DFT results

Within r2SCAN, C_i in the asymmetric Σ23 (40.5°) (5 -14 3)/(-5 -13 6) GB, bcc Mo (MLIP stability rank 78/82 (rank 1 most stable), solute coverage 0.66 atoms/nm²) is found to have a shortest C–Mo interatomic distance of 1.96 Å, a Bader charge on the carbon solute of -1.56 e and a Voronoi cell volume of the C solute of 9.3 Å3.